GFN1-xTB (tight binding) predicts that As3 Ga4 In1 P2 [R3m, no. 160] has a lowest optical phonon frequency at Γ (imaginary shown as negative) of 31.96 cm⁻¹.

hybrid DFT (HSE06) predicts that the calcium platinum lead oxide CaPtPb₂O₆ [Cmmm, no. 65] (+3% axial strain in the [100] direction) has a lowest optical phonon frequency at Γ (imaginary shown as negative) of 62.26 cm⁻¹.